With r²SCAN+rVV10, we obtain for initially bare β-Si3N4(10-10), after replacing 4.5 N per nm² by 3 F each (1.32 nm² cell) (remark: a rebuilt layer, which a real surface needn't reach; from a provisional projection) an average F–Si ICOHP of added F bonded to 1 Si of -9.14 eV and an ICOBI-derived mean bond order of F–Si bonds formed by added F having 1 Si in the first coordination shell of 0.69.
Calculations on α-cristobalite SiO2(101) with 4.9 F per nm², after replacing 1.2 O per nm² by 2 F each (1.63 nm² cell) with r²SCAN+rVV10 (remark: from a provisional projection) yield an average F–Si ICOHP of added F bonded to 1 Si of -9.10 eV and an ICOBI-derived mean bond order of F–Si bonds formed by added F having 1 Si in the first coordination shell of 0.67.
Calculations on mixed H/F-terminated Si(100)-(2×1), made from the one-H-per-dimer-atom surface by replacing 3.4 H per nm² with F (surface unit cell of 1.18 nm²) with r²SCAN+rVV10 (remark: from a provisional projection) yield an average F–Si ICOHP of added F bonded to 1 Si of -8.02 eV and an ICOBI-derived mean bond order of F–Si bonds formed by added F having 1 Si in the first coordination shell of 0.65.